First-principles data

lithium barium zirconium sulfide Li₂Ba₂ZrS₅ (space group C2/m) by DSH => computed band gap 2.50 eV
M'-type lutetium orthotantalate by DFT-LDA (remark: doubtful: it includes the strain energy of another functional's geometry) => formation energy -3.60 eV/atom
VAsP (space group C2/m) by DFT-LDA => computed band gap 0.00 eV
trirutile zinc tantalate, uniaxial strain ε = -3% along [001] by r²SCAN => lattice constant a 4.789 Å, lattice constant c 8.914 Å, density 8.500 g/cm³, mean distance to the nearest neighbour 1.981 Å, shortest distance from O to its first shell of neighbours 1.962 Å, longest distance from O to its first shell of neighbours 2.108 Å
Ti2MoPd (space group P4/mmm) by GGA-PBEsol => density of states within about 0.2 eV of the Fermi level 0.683 states/eV per atom, mean Fermi velocity 3.249 10⁵ m/s, shear modulus (Hill average) 52.23 GPa, Young's modulus (Hill average) 142.8 GPa, elastic constant C11 268.0 GPa, elastic constant C12 157.1 GPa
tantalum zirconium vanadium nitride TaZrVN₃ (space group P3), in the TaNbVN₃ lattice by GGA-PBEsol => resistivity at 300 K 36.6 μΩ cm
FeScF6 (space group R-3) by LDA+U => computed band gap 2.97 eV
La₂S₂Se (space group Immm) by PET-OMAD-S (machine-learned potential) => volume 32.7 Å³/atom